Simulation summary

When neutral In_Ga in ordered Sc0.25In0.5Ga0.25N in P3m1 (supercell size: 32 atoms, reference: pure elements) is calculated with DFT-PBEsol, the E_f is 0.69 eV.

We ran DFT-PBEsol on neutral v_Al in ordered AlP0.5As0.5 in P-4m2 (supercell size: 32 atoms, reference: pure elements) and found that its E_f is 4.57 eV.

We ran DFT-PBEsol on neutral v_O (next to 3 Al) in scandium aluminum oxide (ScAl3O6) in Cm (supercell size: 30 atoms, reference: pure elements) (remark: doubtful: it includes the strain energy of another functional's geometry) and found that its E_f is 6.56 eV.

We ran SevenNet-l3i5 (machine-learned potential) on neutral v_Zr in ordered Zr0.5Ti0.5N in R-3m (supercell size: 28 atoms, reference: pure elements) and found that its E_f is 2.53 eV.

We ran DFT (LDA) on a neutral N vacancy (site 1 of 2) in HfWN in P31m (27-atom cell, from the pure elements) and found that its E_f is 3.86 eV.

We ran DFT-PBEsol on neutral v_Fe (site 2 of 2) in intermetallic Fe6GaBi in P-6m2 (supercell size: 24 atoms, reference: pure elements) and found that its E_f is 0.63 eV.

When neutral Si_C (site 2 of 4) in ZrSi5C6 in R3 (supercell size: 24 atoms, reference: pure elements) is calculated with DFT-PBE, the E_f is 3.12 eV.

We ran DFT-PBEsol on neutral v_Te in iron gallium telluride (FeGa2Te4) in P-42m (supercell size: 28 atoms, reference: pure elements) (remark: not the ground state) and found that its E_f is 2.27 eV.

We ran vdW-DF on neutral Ti_Mn in pyrophanite (manganese metatitanate) in R-3 (supercell size: 40 atoms, reference: pure elements) (remark: doubtful: it includes the strain energy of another functional's geometry) and found that its E_f is -1.88 eV.

When a neutral O vacancy in α-cristobalite SiO2 in P41212 (24-atom cell, Si-rich) is calculated with DFT-PBEsol, the E_f is 0.86 eV.

When neutral Ga_Y in yttrium gallium oxide (YGaO3) in R32 (supercell size: 40 atoms, reference: pure elements) is calculated with DFT-r2SCAN, the E_f is 4.00 eV.

When neutral Se_S in ordered GaSe0.75S0.25 in P3m1 (supercell size: 32 atoms, reference: pure elements) is calculated with MACE-MPA-0+D3(BJ) (machine-learned potential), the E_f is 0.16 eV.

We ran MACE-MPA-0 (machine-learned potential) on neutral v_Ge in KAgGeF6 in F-43m (supercell size: 36 atoms, reference: pure elements) and found that its E_f is 9.63 eV.

We ran PBE+D3(BJ) on a neutral W-on-Mo antisite in WMoS2Te2 in P3m1 (24-atom cell, from the pure elements) and found that its E_f is 0.39 eV.

When neutral v_Te (next to 6 Ge) in trigonal Ge2Bi2Te5 (supercell size: 36 atoms, reference: pure elements) is calculated with MACE-MPA-0 (machine-learned potential) (remark: doubtful: it includes the strain energy of another functional's geometry), the E_f is 1.78 eV.

When neutral Mo_Ti in titanium molybdenum sulfide (TiMoS4) in P-6m2 (supercell size: 24 atoms, reference: pure elements) is calculated with PBE+D3(BJ), the E_f is 1.39 eV.